Calculated properties

1. glassy InGaZnO4, O atom (bonded to 2 In and 1 Ga; 3.97 Å from the defect) at interstitial H (charge -1; as H on metal; nearest metals Zn at 1.7 Å, In at 1.9 Å, Zn at 2.7 Å, In at 2.9 Å and Ga at 3.3 Å): LAK on r2SCAN geometries (remark: such values missed their lab check; a learned potential made the glass; usually not the lowest form at this charge; includes a lasting rearrangement of the glass) ¹⁷O C_Q 4.82 MHz